The (010) facet of FrPbBi (space group #44) (film thickness 14.3 Å) was studied in DFT-HSE06, where its computed VBM–CBM gap equals 1.10 eV.